Q: What does DFT (PBEsol) give for ordered Hf0.25Zr0.5Ti0.25Se2 (space group R3m) (at 6 GPa)?
A: The lattice constant a is 4.834 Å, the lattice constant c is 34.43 Å, the density is 7.441 g/cm³, the mean distance to the nearest neighbour is 2.600 Å, the shortest distance from Se to its first shell of neighbours is 2.488 Å and the longest distance from Se to its first shell of neighbours is 2.855 Å.